DFT results

Compound  Functional  Remark  Spin moment of W [μB]
Magnéli phase W$_{10}$O$_{29}$  PBE+D3  D3 may have made this false  0.00